According to HSEsol, the (100) surface of Ca2MoO5 (C2) (4.3 Å film) has a CBM depth below vacuum of 1.8 eV. According to r2SCAN, a (110)-oriented Ca₄PbTe₅ surface (I4/mmm) (9.5 Å thick layer) has a CBM depth below vacuum of 3.1 eV. According to N12, a (112̄0)-oriented In₄N₃As surface (P3m1) (5.5 Å thick layer) has a CBM depth below vacuum of 4.4 eV. At the HSE06 level, a (001)-oriented K₂CdSnS₄ surface (I4̄2m) (16.8 Å thick layer) shows a CBM depth below vacuum of 5.2 eV. At the HSE06+D3 level, a two-dimensional crystal of ordered SnS₀.₅Se₁.₅ (Cm) (1-layer-thick film) (remark: doubtful) shows a CBM depth below vacuum of 5.0 eV. Experimentally, AgCl (Fm-3m) has an electron affinity of 3 eV. At the PBEsol level, the (110) surface of AgCl (P42/mnm) (22.5 Å film) (remark: doubtful: the cells may differ in a second way, such as a distortion that only some of them made, so their differences needn't come from the stated change) shows a CBM depth below vacuum of 4.9 eV. According to r2SCAN, the (110) surface of YLuS3 (Cmcm) (7.1 Å film) has a CBM depth below vacuum of 4.0 eV. According to PBEsol, a (010)-oriented Bi₂InS₄I surface (C2/m) (7.9 Å thick layer) has a CBM depth below vacuum of 4.0 eV. At the r2SCAN+rVV10 level, a (110)-oriented V₂Cr₂GaSe₈ surface (Imm2) (10.1 Å thick layer) shows a CBM depth below vacuum of 5.1 eV. At the PBEsol level, a (110)-oriented CsHO surface (Pnma) (9.2 Å thick layer) shows a CBM depth below vacuum of 0.8 eV. At the r2SCAN+D3(BJ)-ATM level, a (100)-oriented BaH₂TeO₂F₄ surface (Pmn2₁) (4.1 Å thick layer) shows a CBM depth below vacuum of 1.4 eV. At the HSE06 level, a (010)-oriented In₂MnZr₂S₆ surface (C2/m) (5.4 Å thick layer) (remark: not the ground state) shows a CBM depth below vacuum of 4.4 eV.